α-Al2O3 in R-3c, Sc on Al's site, net spin 0 μB at charge 0 and 1 μB at charge -1 | hybrid DFT (HSE06) (remark: from an extrapolated curve; such values missed their lab check) | reorganization energy in charge state -1, from the optimized geometry of charge state 0 1.09 eV | mean number of phonons emitted (Huang–Rhys factor) on relaxing in charge state -1 from the charge 0 geometry 13
4H-SiC in P63mc, O replacing C neighboring a vacant C site, at the h site of C and the k site of C, spin moment 1 μB in charge state +1 and 0 μB in charge state 0 | HISS (remark: such values missed their lab check) | reorganization energy in charge state +1, from the optimized geometry of charge state 0 0.55 eV | mean number of phonons emitted (Huang–Rhys factor) on relaxing in charge state +1 from the charge 0 geometry 11 | effective phonon energy ħΩ in charge state +1, along the +1/0 configuration coordinate 44 meV | reorganization energy in charge state 0, from the optimized geometry of charge state +1 0.61 eV | mean number of phonons emitted (Huang–Rhys factor) on relaxing in charge state 0 from the charge +1 geometry 11 | effective phonon energy ħΩ in charge state 0, along the +1/0 configuration coordinate 51 meV
m-HfO2, S replacing O neighboring the H interstitial, O sublattice position coordinated by 3 Hf atoms, mean separation 2.08 Å, total spin magnetization 0 μB (charge state +1), 1 μB (charge state 0) | HISS (remark: one charge is never the lowest (negative U); such values missed their lab check) | reorganization energy in charge state +1, from the optimized geometry of charge state 0 1.07 eV | mean number of phonons emitted (Huang–Rhys factor) on relaxing in charge state +1 from the charge 0 geometry 28 | effective phonon energy ħΩ in charge state +1, along the +1/0 configuration coordinate 32 meV | effective phonon energy ħΩ in charge state 0, along the +1/0 configuration coordinate 29 meV